Computed values

## VMnRuRh (F-43m)
r²SCAN results
interband ε2 (0.5 eV): 67
interband ε2 (0.75 eV): 60
interband ε2 (1 eV): 46
interband ε2 (1.25 eV): 41
interband ε2 (1.5 eV): 50
interband ε2 (2 eV): 44

## NiGa (C2/m, no. 12)
r²SCAN results
interband ε2 (3 eV): 10
interband ε2 (5 eV): 12

## Zn₆Ga₁₂Sn (R3̄m, no. 166)
r²SCAN results
interband ε2 (3 eV): 9.4
interband ε2 (5 eV): 2.3

## CaNiZn (Imma, no. 74)
r²SCAN results
interband ε2 (3 eV): 8.7
interband ε2 (5 eV): 2.9

## TiRhZn₆ (P6̄m2, no. 187)
r²SCAN results
interband ε2 (3 eV): 27
interband ε2 (5 eV): 13

## BaNiIn₆ (P4/mmm, no. 123)
r²SCAN results
interband ε2 (3 eV): 15
interband ε2 (5 eV): 4.3

## La2Pt4In3Ge (P-4m2)
r²SCAN results
interband ε2 (0.5 eV): 92
interband ε2 (0.75 eV): 51
interband ε2 (1 eV): 34
interband ε2 (1.25 eV): 22
interband ε2 (1.5 eV): 20
interband ε2 (2 eV): 13

## ScZrRu (C2/m)
r²SCAN results
interband ε2 (3 eV): 18
interband ε2 (5 eV): 8.3

## Y₃AgAu₂In₃ (P6̄2m, no. 189)
r²SCAN results
interband ε2 (3 eV): 18
interband ε2 (5 eV): 5.4

## Ca2CrH6 (Fm-3m)
r²SCAN results
interband ε2 (0.5 eV): 1.1
interband ε2 (0.75 eV): 1.0
interband ε2 (1 eV): 0.35
interband ε2 (1.25 eV): 0.10
interband ε2 (1.5 eV): 0.03
interband ε2 (2 eV): 0.54

## ordered Hf₃In₀.₅Ga₀.₅ (P4/mmm, no. 123)
r²SCAN results
interband ε2 (0.5 eV): 61
interband ε2 (0.75 eV): 54
interband ε2 (1 eV): 54
interband ε2 (1.25 eV): 43
interband ε2 (1.5 eV): 33
interband ε2 (2 eV): 25

## MgCuAgGa (F4̄3m, no. 216)
r²SCAN results
interband ε2 (0.5 eV): 31
interband ε2 (0.75 eV): 9.5
interband ε2 (1 eV): 2.7
interband ε2 (1.25 eV): 1.4
interband ε2 (1.5 eV): 2.5
interband ε2 (2 eV): 24

## Y₂PSe (R3̄m, no. 166)
r²SCAN results
interband ε2 (0.5 eV): 5.1
interband ε2 (0.75 eV): 1.6
interband ε2 (1 eV): 1.1
interband ε2 (1.25 eV): 8.2
interband ε2 (1.5 eV): 3.1
interband ε2 (2 eV): 1.4

## Fe4Co3 (R-3m)
r²SCAN results
interband ε2 (3 eV): 18
interband ε2 (5 eV): 4.9

## Y₃Ir₂Ga₉ (Immm, no. 71)
r²SCAN results
interband ε2 (3 eV): 19
interband ε2 (5 eV): 11

## SrCa₂Pd₆PtB₂ (R3̄m, no. 166)
r²SCAN results
interband ε2 (0.5 eV): 50
interband ε2 (0.75 eV): 53
interband ε2 (1 eV): 38
interband ε2 (1.25 eV): 44
interband ε2 (1.5 eV): 25
interband ε2 (2 eV): 17